crystal; space group; theory; absorption cross section per particle volume (C_abs/V) for a small sphere immersed in water, 400 to 700 nm [μm²/μm³]; absorption cross section per particle volume (C_abs/V) for a small sphere immersed in water, 700 to 1350 nm [μm²/μm³]
Ca3Ag3Al8; Immm; DFT (r2SCAN); 12; 3.8